MgHf3Ir2NiIn2 (space group Amm2) was studied in PBEsol, where its softest optical mode frequency at q = 0 (negative if unstable) equals 85.49 cm⁻¹.
Within PET-OMat-S (machine-learned potential), NaLi2AcP2 (space group #164) is found to have a softest optical mode frequency at q = 0 (negative if unstable) of 96.74 cm⁻¹.
Within PBEsol, KB2AsO6 (space group #148) is found to have a softest optical mode frequency at q = 0 (negative if unstable) of 118.5 cm⁻¹, a relative permittivity εr (electronic contribution, averaged over directions) of 3.040, an isotropically averaged refractive index n(λ → ∞) of 1.744 and a birefringence n∥ − n⊥ relative to the optic axis of -0.245.
ReMn2Ga (space group Fm-3m) was studied in BEEF-vdW, where its softest optical mode frequency at q = 0 (negative if unstable) equals 109.5 cm⁻¹.
Within rVV10, C30H32N2O2 (space group #2) (2 GPa) is found to have a softest optical mode frequency at q = 0 (negative if unstable) of 61.18 cm⁻¹.
Within PET-OMat-S (machine-learned potential), EuAu (space group #63) is found to have a softest optical mode frequency at q = 0 (negative if unstable) of 57.22 cm⁻¹.
Within PET-OMat-S (machine-learned potential), HfZrSi2C4 (space group #156) is found to have a softest optical mode frequency at q = 0 (negative if unstable) of 41.39 cm⁻¹.
InGaAlSb3 (space group #8) (-1.5% uniaxial strain parallel to [001]) was studied in PBEsol, where its softest optical mode frequency at q = 0 (negative if unstable) equals 44.58 cm⁻¹.